First-principles data

## an extra F atom in amorphous TaC, in one cell, at the highest saddle of the easiest endless path, with nearby atoms Ta 2.13, Ta 2.16, C 2.27, Ta 2.27, C 2.32, Ta 2.34, Ta 2.67 Å away
DFT-r2SCAN results
remark: a learned potential made the glass; no mode is imaginary here, as the unstable one also moves the host
vibrational frequency ν_min of F (lowest of 3 modes, fixed host): 131 cm-1
median of the three fluorine vibration frequencies in the frozen-host approximation: 383 cm-1
F vibrational frequency (frozen host, highest of three modes): 518 cm-1

## transition state for diffusion of F into the Al-terminated γ-TiAl(110) surface, indices of the four-atom cell, the most weakly bound atom of an adsorbed layer of 4.4 F atoms/nm² (3 per cell), with the others left on the surface, between its most stable site up to 2.15 Å deep and that 2.15 to 5 Å deep
rev-vdW-DF2 results
lower frequency of the two F modes orthogonal to the reaction coordinate in a rigid host: 273 cm-1
higher frequency of the two F modes orthogonal to the reaction coordinate in a rigid host: 480 cm-1

## subsurface interstitial F under the Si-terminated PtSi(011) surface, axes b < a < c, 1.3 F atoms/nm², most stable site 2.37 to 4.73 Å deep
rev-vdW-DF2 results
vibrational wavenumber of F in the frozen host (lowest of its three modes): 160 cm-1
frequency ν of the second stiffest of the three localized F modes with the host held fixed: 267 cm-1
F vibrational frequency (highest of three modes, frozen lattice): 626 cm-1

## transition state of fluorine in-diffusion at the (111) surface of copper, weakest-bound atom of a 5.9 atoms/nm² F adlayer (3 per supercell), between its preferred adsorption site and its preferred subsurface site in the top 2.15 Å, others still adsorbed
rev-vdW-DF2 results
remark: rough, as the saddle is mainly a motion of other atoms; the saddle leads to a state with another adatom moved
lower frequency of the two F modes orthogonal to the reaction coordinate in a rigid host: 227 cm-1
higher frequency of the two F modes orthogonal to the reaction coordinate in a rigid host: 313 cm-1

## atomic F on the Ir(211) stepped surface, fluorine coverage of 1.4 nm⁻², most stable position
rev-vdW-DF2 results
vibrational wavenumber of F in the frozen host (lowest of its three modes): 99 cm-1
frequency ν of the second stiffest of the three localized F modes with the host held fixed: 203 cm-1
F vibrational frequency (highest of three modes, frozen lattice): 382 cm-1

## the transition state for diffusion of F into the Si-terminated tetragonal MoSi2(112) surface, the most weakly bound atom of an adsorbed layer of 4.8 F atoms/nm² (4 per cell), with the others left on the surface, between its most stable site up to 2.15 Å deep and that 2.15 to 4.3 Å deep
rev-vdW-DF2 results
lower frequency of the two F modes orthogonal to the reaction coordinate in a rigid host: 333 cm-1
higher frequency of the two F modes orthogonal to the reaction coordinate in a rigid host: 585 cm-1

## F at the transition state for diffusion into the stepped Rh(211) surface, Γ_F = 5.6 nm⁻² (4 atoms per cell), only the most weakly bound adatom displaced, between the most stable site 0–2.15 Å deep and the most stable site 2.15–4.3 Å deep
rev-vdW-DF2 results
remark: the saddle leads to a state with a displaced host atom
lower frequency of the two F modes orthogonal to the reaction coordinate in a rigid host: 315 cm-1
higher frequency of the two F modes orthogonal to the reaction coordinate in a rigid host: 391 cm-1

## single F atom inserted into amorphous W4N, single cell, lowest-energy site, W neighbors at 2.11, 2.12 and 2.27 Å
DFT-r2SCAN results
remark: a most stable site has a host atom moved to another place, and a lower one may have been missed; a learned potential made the glass
vibrational frequency ν_min of F (lowest of 3 modes, fixed host): 215 cm-1
median of the three fluorine vibration frequencies in the frozen-host approximation: 384 cm-1
F vibrational frequency (frozen host, highest of three modes): 427 cm-1